DFT results

Task: estimate the DFT-r2SCAN result for P on C's site at the C core of the basal 30° Shockley partial in SiC (P63mc) (4H polytype, Burgers vector 1/3⟨1-100⟩, line along ⟨11-20⟩, glide plane (0001), core structure: glide set, with its core atoms paired along the line, one defect per 12.3 Å of line).
Answer: nearest-neighbor distance of P in bulk, q = +1 2.15 Å and q_Löwdin(P), bulk, defect charge +1 -0.11 e